Compound  Functional  net change in energy since the start [eV]
Si: silicon with 3 Cu added and 1 Si removed, in charge state +1, structure 12e5d7  Ours   (PBEsol)  -1.29